At the LDA level, Ag3In (space group C2/m) shows a density of states within about 0.4 eV of the Fermi level of 0.309 states/eV per atom.
At the PBEsol+U level, Ce substituting for Nb in NbO (space group Pm-3m) (1 in 12) shows a density of states within about 0.4 eV of the Fermi level of 0.440 states/eV per atom.
At the OFR2 level, Ca3Mg7Zn2 (space group R-3m, no. 166) shows a density of states within about 0.4 eV of the Fermi level of 0.583 states/eV per atom.
At the r²SCAN level, As_Si in Ge3Si (space group R-3, no. 148) (1 in 16) shows a density of states within about 0.4 eV of the Fermi level of 0.184 states/eV per atom.
According to HSE06, Mo_Ag^{0} in Mo7Ag (space group P4/mmm, no. 123) (32-atom cell) has a density of states within about 0.4 eV of the Fermi level of 0.596 states/eV per atom.
According to PBEsol, Sb_Sn (11-fold site) in SrSn4 (space group C2/c, no. 15) (1 in 24) has a density of states within about 0.4 eV of the Fermi level of 0.471 states/eV per atom.
According to MVS, AgHgF6 (space group P-1, no. 2) has a density of states within about 0.4 eV of the Fermi level of 0.256 states/eV per atom.
According to r²SCAN+rVV10, Br substituting for S (next to 1 Nb and 2 Ta) in TaNb2WS8 (space group Pmm2) (1 in 16) has a density of states within about 0.4 eV of the Fermi level of 0.400 states/eV per atom.
According to HSE06, Pd9NiIn2 (space group P4/mmm) has a density of states within about 0.4 eV of the Fermi level of 0.436 states/eV per atom.
At the PBEsol level, V_Au^{0} (13-fold site) in NiAu3 (space group P4/mmm, no. 123) (32-atom cell) (remark: doubtful: the average over energy may be far from the value at the Fermi level itself, and can even change the other way) shows a density of states within about 0.4 eV of the Fermi level of 1.063 states/eV per atom.
At the r²SCAN level, Ti_Cr (site 1 of 3) in W5Cr3N8 (space group P3m1, no. 156) (16.7% Ti) shows a density of states within about 0.4 eV of the Fermi level of 0.397 states/eV per atom, a spin polarisation near the Fermi level of 14.42 %, a net spin moment of the cell of 10.17 μB and a largest spin moment on one atom of 1.822 μB.
At the r²SCAN level, V_Fe^{0} (10-fold site) in HfFe5B2 (space group Immm, no. 71) (24-atom cell) shows a density of states within about 0.4 eV of the Fermi level of 0.444 states/eV per atom, a spin polarisation near the Fermi level of -18.49 %, a net spin moment of the cell of 30.59 μB and a largest spin moment on one atom of 2.533 μB.
According to PBEsol, Ag substituting for Ni (site 2 of 6) in Fe3Co2PtNi6 (space group P3m1) (5.56% Ag) has a density of states within about 0.4 eV of the Fermi level of 1.220 states/eV per atom, a spin polarisation near the Fermi level of -55.09 %, a net spin moment of the cell of 44.77 μB and a largest spin moment on one atom of 2.682 μB.
At the PBEsol level, Ni_Sn^{0} in UNi4Sn (space group F-43m, no. 216) (24-atom cell) shows a density of states within about 0.4 eV of the Fermi level of 1.568 states/eV per atom, a largest spin moment on one atom of 0.001 μB and a spin polarisation near the Fermi level of 4.27 %.
According to r²SCAN, V_Ca^{0} in CaIrPtSi2 (space group P4/nmm, no. 129) (30-atom cell) has a density of states within about 0.4 eV of the Fermi level of 0.364 states/eV per atom.
At the r²SCAN level, Sc15MoN16 (space group Im-3m) shows a density of states within about 0.4 eV of the Fermi level of 0.201 states/eV per atom.
According to PBEsol, Zn_Au in RhPt6Au (space group P4/mmm, no. 123) (1 in 4) has a density of states within about 0.4 eV of the Fermi level of 1.381 states/eV per atom.
According to vdW-DF2, Hg substituting for Ga in Ba2PtPdGa6 (space group R-3m) (1 in 18) has a density of states within about 0.4 eV of the Fermi level of 0.364 states/eV per atom.
According to HSE12s, Pt_Al (site 2 of 2) in Al4Zr2C5 (space group R-3m, no. 166) (6.25% Pt) has a density of states within about 0.4 eV of the Fermi level of 0.126 states/eV per atom.
According to HSE06, N_i^{0} in PdCuIn4 (space group I422, no. 97) (24-atom cell) (remark: doubtful) has a density of states within about 0.4 eV of the Fermi level of 0.280 states/eV per atom.
At the rVV10 level, Ca_Ga in h-gallium(II) telluride (1 in 16) shows a density of states within about 0.4 eV of the Fermi level of 0.125 states/eV per atom.
At the BEEF-vdW level, VFeMo6B8 (space group Cm, no. 8) shows a density of states within about 0.4 eV of the Fermi level of 0.545 states/eV per atom, a spin polarisation near the Fermi level of -8.19 % and a largest spin moment on one atom of 1.799 μB.
At the r²SCAN level, ZrTi4Mn (space group C2/m, no. 12) shows a density of states within about 0.4 eV of the Fermi level of 0.881 states/eV per atom.
According to r²SCAN+rVV10, Mg2Ni3As (space group R-3m, no. 166) has a density of states within about 0.4 eV of the Fermi level of 0.470 states/eV per atom.
At the r²SCAN level, a neutral Ge vacancy in La2AlGe2 (space group P4/mbm) (30-atom cell) shows a density of states within about 0.4 eV of the Fermi level of 0.487 states/eV per atom.
According to HSE06, Zr_Mg^{0} in MgZr2Sn (space group I4/mmm, no. 139) (36-atom cell) has a density of states within about 0.4 eV of the Fermi level of 0.518 states/eV per atom.
According to OFR2, S_O (next to 6 Mg) in Mg6MnFeO8 (space group P4/mmm, no. 123) (1 in 16) has a density of states within about 0.4 eV of the Fermi level of 0.128 states/eV per atom, a spin polarisation near the Fermi level of 96.48 %, a net spin moment of the cell of 2 μB and a largest spin moment on one atom of 4.373 μB.
At the PBEsol level, V_Cu^{0} (site 3 of 4) in Cu8In3Sn (space group P3m1, no. 156) (36-atom cell) shows a density of states within about 0.4 eV of the Fermi level of 0.280 states/eV per atom.
According to rVV10, Au_Ta (site 1 of 2) in 6R-tantalum diselenide (space group R3m, no. 160) (1 in 8) has a density of states within about 0.4 eV of the Fermi level of 0.577 states/eV per atom.
At the MS-B86bl level, MgTaNi2 (space group P4/mmm) shows a density of states within about 0.4 eV of the Fermi level of 0.657 states/eV per atom.
According to vdW-DF3-opt1, Zn_Pd (13-fold site) in Pd3Au2Al (space group Cmmm, no. 65) (5.56% Zn) has a density of states within about 0.4 eV of the Fermi level of 0.299 states/eV per atom.
At the PBEsol level, As_Si (site 3 of 3) in Sc2CoPt3Si4 (space group P-4m2, no. 115) (1 in 16) shows a density of states within about 0.4 eV of the Fermi level of 0.485 states/eV per atom.